DFT results

La$_2$Rh$_2$In$_3$ (space group C2/m, No. 12) by DFT-PBEsol (remark: without LO-TO splitting) -> highest Γ-point phonon frequency 186 cm^-1
TiMo$_{11}$ (space group Cmmm, No. 65) by MACE-MPA-0 (machine-learned potential) (remark: without LO-TO splitting) -> highest Γ-point phonon frequency 275 cm^-1
Mg$_5$Sb (space group Cmmm, No. 65) by DFT-PBEsol (remark: without LO-TO splitting) -> highest Γ-point phonon frequency 247 cm^-1
Hf$_2$NbVN$_4$ (space group Cm, No. 8) by SevenNet-l3i5 (machine-learned potential) (remark: without LO-TO splitting) -> highest Γ-point phonon frequency 570 cm^-1
Sc2MnFeCGe2 (space group Cm) by PET-OMat-S (machine-learned potential) (remark: without LO-TO splitting) -> highest Γ-point phonon frequency 849 cm^-1
ordered In$_{0.5}$Ga$_{1.5}$NSb (space group Cm, No. 8) by DFT-PBEsol (remark: without LO-TO splitting) -> highest Γ-point phonon frequency 540 cm^-1
FeCo3 (space group P-3m1) by DFT-PBEsol (remark: without LO-TO splitting) -> highest Γ-point phonon frequency 326 cm^-1
AgZnGa (space group P3m1) by PET-OMat-S (machine-learned potential) (remark: without LO-TO splitting) -> highest Γ-point phonon frequency 167 cm^-1